DFT results

formula; case; method; remark; shortest bond from adsorbate Mo to surface Si [Å]; shortest bond from adsorbate N to surface Si [Å]; shortest bond from adsorbate Cl to surface Si [Å]; longest C-C bond length within the adsorbate [Å]; Mo-N bond length within the adsorbate [Å]; longest C-N bond length within the adsorbate [Å]
Mo((CH3)3CN)2Cl2 adsorbed on Mo(110) precovered with 11.4 Si per nm²; 1.75 nm² cell; rev-vdW-DF2; "the surface itself rearranges; an adsorbed state may be short-lived"; 2.56; 1.72; 2.31; 1.54; 2.00; 1.50